DFT results

When the band of the umbrella of CH3 bonded to O (mixed with the antisymmetric deformation of CH3 bonded to O; 8 modes per cell) on α-cristobalite SiO2(101) surface with 4.9 OCH3/nm² (1.6 nm² supercell) is calculated with rev-vdW-DF2 (remark: such values missed their lab check in r2SCAN+rVV10), the intensity-weighted average harmonic wavenumber is 1429 cm⁻¹.

We ran PBEsol at r2SCAN's lattice on C on Si's site next to interstitial N in diamond cubic Si (Fd-3m) (charge 0, C1 symmetry, local vibrational mode: the 3rd highest of 5, mainly a stretch of Si-C) and found that its harmonic vibrational frequency (64-site supercell, single k-point) is 660 cm⁻¹.